crystal; space group; case; method; remark; result
polar tetragonal (P4mm) KNbO3(001) slab between the (001) faces of two short-circuited palladium electrodes; -; 17 cation planes thick, ending in NbO2, fcc Pd strained to fit the film, abrupt single-domain model; LDA on r2SCAN+rVV10 geometries; "not checked against measurements; sensitive to the k-mesh; carriers spilled into the film in r2SCAN+rVV10, so barriers and fields reflect a pinned band edge, not the interface"; out-of-plane electric field in the film (negative if it opposes the polarization) -1.0 MV/cm
amorphous InGaZnO4 (a-InGaZnO4); -; "O atom (bonded to 1 In and 3 Zn; 2.83 Å from the defect) at an O vacancy holding two H (charge +2; as one H on metal and a hydroxyl; the missing O was bonded to 3 In; nearest metals In at 2.0 Å, In at 2.1 Å, In at 2.3 Å, Zn at 3.1 Å and In at 3.2 Å)"; r2SCAN; "not checked against measurements; a learned potential made the glass; without the cell's charged background, about 0.2 eV higher per unit of positive charge; with the core hole its sign may differ"; "initial-state O 1s binding-energy shift (relative to its element's mean in the defect-free film) 0.13 eV; initial-state O 1s binding-energy shift (relative to the same atom without the defect) -0.07 eV"
Cu2Cd Laves phase; P63/mmc; -; HSE06; not checked against measurements; "product ρλ of resistivity and mean free path (constant mean free path, along a) 8.45 ×10⁻¹⁶ Ω m²; product ρλ of resistivity and mean free path (constant mean free path, along c) 11.8 ×10⁻¹⁶ Ω m²; product ρλ of resistivity and mean free path (constant mean free path, averaged over directions) 9.33 ×10⁻¹⁶ Ω m²"
amorphous In2O3 (a-In2O3); -; "O atom (bonded to 3 In; 3.39 Å from the defect) at interstitial H (charge -1; as a hydroxyl; nearest metals In at 2.2 Å, In at 2.4 Å, In at 2.5 Å, In at 3.0 Å and In at 3.4 Å)"; HSE06 on r2SCAN geometries; "such values missed their lab check; a learned potential made the glass; it may ionize in a larger cell; metals trap two of the electrons, and in HSE06 such forms are almost never as stable as charge +1"; quadrupole coupling C_Q of ¹⁷O 4.24 MHz
amorphous In-Ga-Zn-O (In:Ga:Zn = 2:1:1); -; "In atom (bonded to 5 O; 2.57 Å from the defect) at an O vacancy holding two H (charge +2; as one H on metal and a hydroxyl; the missing O was bonded to 3 In; nearest metals In at 1.9 Å, In at 2.1 Å, In at 2.3 Å, In at 3.1 Å and Ga at 3.3 Å)"; LAK on r2SCAN geometries; "such values missed their lab check, which had only other elements; a learned potential made the glass"; quadrupole coupling C_Q of ¹¹⁵In 213 MHz
isolated system of one neutral aluminum atom and one neutral xenon atom; -; lowest electronic state found, the interaction energy over the bare nuclei's repulsion; scalar-relativistic r2SCAN; not checked against measurements; "screening function (0.25 Å apart) 0.185; screening function (0.3 Å apart) 0.148; screening function (0.35 Å apart) 0.120; screening function (0.4 Å apart) 0.0964; screening function (0.45 Å apart) 0.0787; screening function (0.5 Å apart) 0.0652"
gas-phase reaction [In(NMe2)3]2 → 2 In(NMe2)3; -; -; a collision-limit estimate on r2SCAN-D4//PBE0-D3(BJ); not checked against measurements; "log10 of an upper bound on the high-pressure rate constant in s⁻¹ (200 °C) -0.8; log10 of an upper bound on the high-pressure rate constant in s⁻¹ (300 °C) 2.8; log10 of an upper bound on the high-pressure rate constant in s⁻¹ (400 °C) 5.4"
CHCHCHC on the Si-terminated (021) facet of TiSi2 in the C49 structure (axis convention a < c < b); -; -; rev-vdW-DF2; -; "net Bader charge on the adsorbate -2.67 e; work function change on adsorption (one adsorbate per 1.36 nm²) -0.39 eV; highest harmonic wavenumber of the adsorbate 3091 cm-1"
F on O's site in amorphous In-Ga-Zn oxide (In:Ga:Zn = 2:1:3); -; at an O site originally bonded to Ga at 1.87 Å, Zn at 1.97 Å, Zn at 2.02 Å, Zn at 2.20 Å, Fermi level at the conduction band minimum, against ½F2 and ½O2; DD-PBE0; "a learned potential made the glass; not checked against measurements; one site in one model; includes a lasting rearrangement of the glass"; formation energy (charge -1) -0.10 eV
*CHCHC + *O → *CCHC + *OH on Ru(0001); -; -; rev-vdW-DF2; not checked against measurements; reaction energy (each species adsorbed separately) 0.82 eV
the aqueous oxidation of the Ge-H bond of GeH(GeH3)F-H (a cluster model of germanium) by H2O2; -; 3 further explicit waters, etchant at 1 mol/L, multistep oxidation; PBE0-D3(BJ)/SMD//B3LYP-D4; "this method missed its lab check; ωB97M-V's barriers for Ge and SiGe are far above those from measured etch rates"; "Gibbs energy barrier at 25 °C (largest rise from the reactants or any minimum reached first) 130.3 kJ/mol; log10 of the Eyring rate per bond in s⁻¹ (25 °C, 1 mol/L of etchant) -10.0"
gas-phase EI fragmentation pathway Te(CF3)Cl + e⁻ → [TeCl]⁺ + CF3 + 2e⁻; -; -; B2GP-PLYP-D3(BJ)//ωB97X-D3(BJ); not checked against measurements; thermochemical threshold energy at 0 K 10.80 eV
single Zr atom on freestanding 1H-MoS2 monolayer with an S divacancy formed by removing the top and bottom S atoms of one column; -; at the transition state for passing through; r2SCAN+rVV10; -; deformation energy of the sheet 5.27 eV
fully strained (unrelaxed in-plane) epitaxial Fe layer on Ti(0001); -; -; rev-vdW-DF2; "the same calculation in r2SCAN+rVV10 missed its lab check on wetting; the slab's magnetism may be an artefact"; "energy per atom to add monolayer 1 from the unstrained bulk metal (negative if it wets) 0.23 eV; energy per atom to add monolayer 2 from the unstrained bulk metal 0.43 eV; energy per atom to add monolayer 3 from the unstrained bulk metal 0.44 eV; change in surface energy from the first monolayer, against the bulk metal 0.50 J/m²; binding energy per atom of the first monolayer against free atoms (positive if bound) 4.80 eV; energy per atom to bury the first monolayer under the substrate's top layer -0.24 eV"
amorphous In-Ga-Zn oxide (In:Ga:Zn = 1:1:2); -; "Zn atom (bonded to 4 O; 3.75 Å from the defect) at an O vacancy (charge 0; the missing O was bonded to 1 Ga and 2 Zn; nearest metals Ga at 1.5 Å, Zn at 1.6 Å, Zn at 1.7 Å, Zn at 3.2 Å and Ga at 3.3 Å)"; r2SCAN; "such values missed their lab check; a learned potential made the glass"; "quadrupole coupling C_Q of ⁶⁷Zn 26.1 MHz; field-gradient asymmetry η 0.77"
L21 Cu2ScAl; -; -; HSE06; not checked against measurements; "ballistic conductance per area (across the (001) plane) 0.529 ×10¹⁵ S/m²; ballistic conductance per area (across the (110) plane) 0.552 ×10¹⁵ S/m²; ballistic conductance per area (across the (111) plane) 0.588 ×10¹⁵ S/m²; ballistic conductance per area (mean over all planes) 0.560 ×10¹⁵ S/m²"
tetragonal (P42/nmc) ZrO2 co-doped with 3.12 at.% Lu and 3.12 at.% Nb (cation basis); -; stress-free, one quasi-random Zr30LuNbO64 cell; r2SCAN; not checked against measurements; "shortest edge of the pseudocubic cell 5.093 Å; middle edge of the pseudocubic cell 5.096 Å; longest edge of the pseudocubic cell 5.230 Å"
Be-doped monoclinic Hf0.5Zr0.5O2 (P21/c) with Be on 9.38% of cation sites and charge-compensating vacancies on 4.69% of O sites; -; stress-free, one quasi-random Zr15Hf14Be3O61 cell; HSE06; not checked against measurements; "shortest edge of the pseudocubic cell 5.144 Å; middle edge of the pseudocubic cell 5.158 Å; longest edge of the pseudocubic cell 5.315 Å"
an antiparallel bilayer of SnSe2 in AbC AcB stacking; -; under a vertical pressure of 8 GPa, sites lettered from the bottom, anions in capitals; optB86b-vdW; not checked against measurements; "electrostatic potential step (vacuum above minus below) 72.5 mV; interlayer shear mode of rigid layers 36.2 cm-1; interlayer breathing mode of rigid layers 61.3 cm-1; mean electrostatic potential at the upper layer's atoms minus the lower's 79.6 mV"
gaseous FeH2; -; name: iron dihydride; ωB97X-D3(BJ); -; "Hirshfeld charge on the Fe atom 0.40 e; Hirshfeld charge on each H atom -0.20 e; Hirshfeld spin population on the Fe atom 3.97; Hirshfeld spin population on each H atom 0.01"
gas-phase ligand exchange Cu(acac)2 + SiH2Cl2 → Cu(acac)Cl + SiH2ClOC(CH3)(CHC(CH3)(O)); -; acac: acetylacetonate; r2SCAN-D4//ωB97X-D3(BJ); not checked against measurements; activation enthalpy at 298 K (from separated reactants, doublet path) 55.1 kJ/mol
Ru vacancy in a stack of amorphous SiO2 between Ru(0001) electrodes with 1.1 more O per nm²; -; in the electrode's outer plane at interface 1, at a site bonded to 1 O + 9 Ru, 10.5×10¹³ per cm²; PBEsol; "one site in one model; not checked against measurements"; formation energy at the electrode's Fermi level (against hcp Ru) 1.25 eV
a-SiO2 with an OH site density of 4.1 sites/nm²; -; (benzene)(1,3-cyclohexadiene)ruthenium adsorbed, 1.45 nm² cell, gas at 10 Pa; transition-state theory on optB88-vdW//r2SCAN+rVV10; "not checked against measurements; one patch of a glass that a learned potential made; the slab has a lower form"; log10 of the equilibrium fractional coverage by the intact molecule, ignoring reactions (250 °C) -2.7
otherwise Cl-covered Si(001)-2×1 with rebonded SB steps; -; reaction CH3* + H* → CH4(g) (recombinative desorption) at two neighbouring rebonded atoms at a step's foot (Si-CH3 and Si-H), 4.73 nm² cell; r2SCAN+rVV10; -; zero-point correction to the activation barrier -0.12 eV
clean (110) facet of W; -; inhibitor layer of 1,3-diisopropylimidazol-2-ylidene (bound by IiPr → C9H15N2* + ½ H2), 1.48 nm² cell, 0.7 molecules per nm²; r2SCAN+rVV10; -; work function 3.70 eV
solid C4H9F3Si (SMILES C[Si](C)(C)C(F)(F)F); -; molecular crystal, space group P21/m, 2 formula units per primitive cell; rev-vdW-DF2; -; "density 1.322 g/cm³; lattice constant along the unique axis 9.346 Å; lowest optical phonon wavenumber at Γ 36 cm-1"
a Si dangling bond (backed by two Si and one O) near the interface of SiO2 on Si0.75Ge0.25(001) strained to Si; -; 0.8 Å into the Si0.75Ge0.25 from interface 2; r2SCAN; "one site in one model; the same calculation in HSE06 failed its lab check on Si and SiC"; effective correlation energy U (charge 0) 0.83 eV
silicon–nitrogen-vacancy complex, with silicon on the boron sublattice, in a free-standing hexagonal BN monolayer; -; -; dielectric-dependent range-separated hybrid r2SCAN; such values missed their lab check; "transition level above valence band (+1/0) 2.34 eV; transition level relative to the vacuum level (+1/0) -5.51 eV; transition level above valence band (0/-1) 6.04 eV; transition level relative to the vacuum level (0/-1) -1.80 eV"
PtTl2; I4/mcm; r2SCAN structure; r2SCAN with spin–orbit coupling; -; mean Fermi velocity 7.52 ×10⁵ m/s
TiO2(001) (anatase, hydroxylated, terminal OH at 4.7 nm⁻²); -; "N atom (in C6H19N2Si, which has no bond to the surface; bonded to H, 2 C and Si; donating an H bond to O) of reacted SiMe2(NMe2)2 (turned into C6H19N2Si (with H from the slab, with no bond to the surface)), coverage 0.78 per nm²"; r2SCAN ΔSCF on r2SCAN+rVV10 geometries; "its lab check passed, but had no case like this; the real surface's full reconstruction is left out; other products may be lower"; core-level N 1s binding energy (from the vacuum level of the adsorbate-free surface, calibrated to one measured line) 406.32 eV
the gas-phase dissociation GaMe3(CO)⁻ → GaMe2(CO)⁻ + CH3; -; -; ωB97M-V//ωB97X-D3(BJ); not checked against measurements; dissociation energy at 0 K 2.63 eV
gas-phase ion-pair formation e⁻ + AlMe(SiMe3) → Al(SiMe3)⁺ + CH3⁻ + e⁻; -; -; PBE0-D3(BJ)//ωB97X-D3(BJ); not checked against measurements; thermochemical threshold energy at 0 K 8.78 eV